First-principles data

1. orthorhombic MgAl2Te4 (113) surface [Aem2, #39]: r2SCAN+rVV10 (remark: perhaps lowered by a distortion) surface energy 0.57 J m-2
2. K3BaTcSb3F24 [Pmm2], (112) surface: r2SCAN meta-GGA surface energy 0.19 J m-2
3. rhombohedral Ca2Sc8N9 [R-3m, #166], helium in an interstitial position: r2SCAN meta-GGA change in total magnetization of the cell upon insertion of one He atom 0.00 μ_B
4. NaInSe [Cmcm]: r2SCAN meta-GGA K0 31 GPa
5. rhombohedral LiMgTiSbO6 [R3, #146]: r2SCAN meta-GGA K0 165 GPa
6. monoclinic KMnW2O8 [C2/c, #15]: HSE06 hybrid DFT computed Eg 3.40 eV
7. rhombohedral AgInF6 [R-3, #148]: r2SCAN+rVV10 largest atomic magnetic moment 0.99 μ_B, magnetisation μ0M 0.00 T, FM stabilisation energy against the most favourable competing order -6 meV per magnetic atom
8. tetragonal CuTcO4 [I4_1/a, #88]: HSE06 hybrid DFT computed minimum direct band gap 1.13 eV
9. triclinic Cs2MgS3 [P-1, #2]: r2SCAN+rVV10 computed Eg 2.66 eV
10. tetragonal Cu4Mg8Al3SiSe16 [P-42m, #111]: r2SCANh computed Eg 1.21 eV
11. hexagonal CsNb16V9Cr12Si6Bi2 [P-6m2, #187]: r2SCAN meta-GGA net magnetization 0.00 μB/atom
12. monoclinic vanadium dioxide fluoride [Cc, #9]: r2SCAN+rVV10 theoretical density 3.66 g/cm^3, signed distance to the hull of all other phases (positive above) 1 meV atom⁻¹, cohesive energy 5.55 eV/atom
13. hexagonal Re3B4 [P6_3/mmc, #194]: r2SCAN meta-GGA theoretical density 14.40 g/cm^3, signed distance to the hull of all other phases (positive above) 70 meV atom⁻¹, cohesive energy 7.11 eV/atom, electronic density of states at the Fermi level N(EF) 0.34 per eV per atom
14. monoclinic CaMgW2O8 [P2_1/c, #14]: PBE0 computed Eg 7.22 eV
15. trigonal Sr11Ta3O18 [P-3, #147]: r2SCAN meta-GGA theoretical density 6.01 g/cm^3, signed distance to the hull of all other phases (positive above) 37 meV atom⁻¹, cohesive energy 6.08 eV/atom
16. tetragonal aluminium thiophosphate [P-42c, #112]: r2SCAN+rVV10 net magnetization 0.00 μB/atom
17. monoclinic TaMo7N12 [Cm, #8]: r2SCAN meta-GGA theoretical density 7.70 g/cm^3, signed distance to the hull of all other phases (positive above) 9 meV atom⁻¹, cohesive energy 5.85 eV/atom, electronic density of states at the Fermi level N(EF) 0.13 per eV per atom
18. rhombohedral BiNi2ScO6 [R3, #146]: HSE06 hybrid DFT volume 11.4 Å³/atom
19. monoclinic ordered PbZr0.75Ti0.25O3 [Pm, #6]: r2SCAN meta-GGA modulus of elasticity in shear 52 GPa, Young's modulus of elasticity 138 GPa
20. orthorhombic Sr2FeScO5 [Pmc2_1, #26]: r2SCAN+U K0 120 GPa
21. orthorhombic BaSi2B2O8 [Pnma, #62]: r2SCAN meta-GGA modulus of elasticity in shear 60 GPa, Young's modulus of elasticity 142 GPa
22. monoclinic MgZn5O6 [Cm, #8]: HSE06 hybrid DFT formation enthalpy -1.73 eV/atom
23. orthorhombic RuW17S36 [Amm2, #38]: r2SCAN+rVV10 formation enthalpy -0.86 eV/atom
24. cubic KCu3Ge4Si3S12 [P-43n, #218]: HSE06 hybrid DFT computed minimum direct band gap 3.11 eV, computed band gap with SOC 3.09 eV